First-principles data

1. Tm3PbGe [Pm-3m]: PET-OMat-S (machine-learned potential) mean atomic volume 30 A^3/atom